Simulation summary

Compound & Case & Method & Remark & O K-edge absorption onset at a cross section of 0.25 Mb [eV] & Centre of gravity of the oxygen K-edge X-ray absorption spectrum over 528–548 eV [eV] & Energy of the 1st of 5 peaks in the oxygen K-edge X-ray absorption spectrum [eV] & Energy position of oxygen K-edge XANES peak 2 of 5 [eV] & O K-edge photoabsorption peak location (no. 3 of 5) [eV] & Energy position of peak 4 of 5 in the O K-edge X-ray absorption near-edge structure [eV] \\
\hline
amorphous-phase InGaZnO$_4$ & O atom (neighbours Zn at 2.09 Å (which has 5 O), Ga at 2.11 Å (5 O), In at 2.14 Å (5 O), In at 2.18 Å (5 O)), quenched structure 2, no defects, broadening of 1 eV, energy axis shifted so the ZnO peak matches experiment & r²SCAN with half a core hole & such values missed their lab check; a learned potential made the glass & 531.59 & 538.61 & 533.3 & 534.8 & 536.9 & 540.2 \\